Computed values

GGA-PBEsol run on trigonal BaLa (space group No. 164) (remark: doubtful) finished: average Fermi velocity = 2.252 10⁵ m/s
HSE12 run on tetragonal AgAuIn₂ (space group No. 123), 10 GPa (remark: doubtful) finished: average Fermi velocity = 12.11 10⁵ m/s
LDA (VWN) run on Ta2WTi (space group Fm-3m) (remark: doubtful) finished: average Fermi velocity = 4.597 10⁵ m/s
BLYP run on HfZr2Pd (space group P4/mmm) (remark: doubtful) finished: average Fermi velocity = 2.970 10⁵ m/s